DFT results

## a bilayer of SnSSe (S-Sn-Se from the bottom) on ZrSe2 in AbC BcA stacking, sites lettered from the bottom, anions in capitals, strained to a common lattice
r2SCAN+rVV10 results
remark: not checked against measurements
calculated band gap: 0.52 eV

## polar orthorhombic (Pca21) Hf0.25Zr0.75O2 with Sr on 6.25% of the cation sites and compensating vacancies on 3.12% of the O sites, stress-free, one quasi-random Zr23Hf7Sr2O62 cell
hybrid DFT (HSE06) results
remark: not checked against measurements
calculated band gap (counting any defect levels): 5.12 eV

## polar orthorhombic (Pca21) HfO$_{2}$ with Al on 6.25% of the cation sites and Ta on 6.25% of the cation sites, (001) film at -2% biaxial strain, one quasi-random Hf28Al2Ta2O64 cell, uniform polarization reversal with oxygen crossing the cation planes, through Pbcm
HSE06 on r2SCAN+rVV10 geometries results
calculated band gap (at the transition state): 5.18 eV

## ZrO$_{2}$:N,H in the polar Pca21 orthorhombic phase, 3.12% N and 3.12% H anion-site substitution, stress-free, Zr32O60N2H2 cell, lowest unconstrained path found for polarization reversal in 32 formula units
HSE06 on r2SCAN+rVV10 geometries results
calculated band gap (at the transition state): 4.97 eV

## (Ca, Zr) co-doped layered hexagonal AlN with 8.33% Ca and 8.33% Zr on the cation sites, layers held flat, clamped to the wurtzite phase's (0001) plane at 0% biaxial strain, one quasi-random Al40Ca4Zr4N48 cell
HSE06 on r2SCAN+rVV10 geometries results
remark: this method missed its lab check
calculated band gap (counting any defect levels): 2.64 eV

## a bilayer of MoSSe (S-Mo-Se from the bottom) on MoSSe (Se-Mo-S from the bottom) in AbA BcB stacking, under a vertical pressure of 8 GPa, sites lettered from the bottom, anions in capitals
HSE06 on r2SCAN+rVV10 geometries results
remark: not checked against measurements
calculated band gap: 0.74 eV

## layered hexagonal (held flat) AlN with Ca on 16.7% of the cation sites and Hf on 16.7% of the cation sites, clamped to the wurtzite phase's (0001) plane at +2% biaxial strain, one quasi-random Al32Ca8Hf8N48 cell
HSE06 on r2SCAN+rVV10 geometries results
remark: this method missed its lab check
calculated band gap (counting any defect levels): 1.87 eV

## monoclinic Hf$_{0.5}$Zr$_{0.5}$O$_{2}$ (P21/c) alloyed with Y and W at 6.25% and 3.12% of the metal sites, respectively, stress-free, one quasi-random Zr15Hf14Y2WO64 cell
hybrid DFT (HSE06) results
remark: not checked against measurements
calculated band gap (counting any defect levels): 3.99 eV

## wurtzite ZnO with In on 12.5% of the cation sites and compensating vacancies on 6.25% of the cation sites, stress-free, one quasi-random Zn39In6O48 cell, uniform polarization reversal through the layered hexagonal structure
HSE06 on r2SCAN+rVV10 geometries results
calculated band gap (at the transition state): 2.54 eV

## layered hexagonal phase of GaN with an indium cation fraction of 8.33%, constrained to stay flat, clamped to the wurtzite phase's (0001) plane at +2% biaxial strain, one quasi-random Ga44In4N48 cell
HSE06 on r2SCAN+rVV10 geometries results
remark: this method missed its lab check
calculated band gap (counting any defect levels): 2.73 eV

## bilayer of BiTeCl (Te-Bi-Cl from the bottom) in AbC AcB stacking, sites lettered from the bottom, anions in capitals
rev-vdW-DF2 results
remark: not checked against measurements
calculated band gap: 0.91 eV

## layered hexagonal (held flat) Al0.75Sc0.25N with As on 4.17% of the anion sites, stress-free, one quasi-random Al36Sc12N46As2 cell
DFT (LDA) results
remark: the same calculation in HSE06 missed its lab check
calculated band gap (counting any defect levels): 1.28 eV

## an α-In2Se3-type monolayer of GaInS2Se (S-Ga-Se-In-S from the bottom), relaxed from a polar start, fourfold metal below and sixfold above
DFT (LDA) results
remark: not checked against measurements
calculated band gap: 0.39 eV

## wurtzite-type GaN with strontium substituted on 25% and titanium on 25% of the cation sites, stress-free, one quasi-random Ga24Sr12Ti12N48 cell
HSE06 on r2SCAN+rVV10 geometries results
remark: this method missed its lab check
calculated band gap (counting any defect levels): 2.50 eV

## NaCl-type MgO–ZnO superlattice with (001) orientation, 2 and 1 cation planes in turn, stress-free, space group I4/mmm
DFT (LDA) results
remark: not checked against measurements
calculated band gap: 2.61 eV

## Ti-substituted Pca2₁ ZrO$_{2}$, 12.5% of cation sites, clamped to the polar phase's (111) plane at 0% biaxial strain, in its own lowest orientation, one quasi-random Zr28Ti4O64 cell
DFT-PBEsol results
remark: not checked against measurements
calculated band gap (counting any defect levels): 2.96 eV